formula  symmetry  system  theory  theoretical E_g [eV]
MgHfZnGa  Pmmm  +0.75% biaxial strain in the (010) plane  r²SCAN  0.00